First-principles data

Calculations on the S 2p3/2 level in AlPS4 (P-42c) with HSE06 yield a binding energy below the valence band edge of 160.75 eV.

With HSE06, we obtain for the Hf 4f7/2 level in Hf3ZrO8 (P1) a binding energy below the valence band edge of 13.65 eV.

With r2SCAN, we obtain for the In 3d level in InAlP2 (I-42d) (reference: indium, in space group 139) a binding energy below the valence band edge of 443.64 eV, a core-level binding energy shift of -0.26 eV, an initial-state term of the binding energy shift ΔEB of -0.93 eV and a core-level shift due to final-state effects of 0.67 eV.

With HSE06, we obtain for the Be 1s core level of zinc-blende BeSe (F-43m) a binding energy below the valence band edge of 111.74 eV.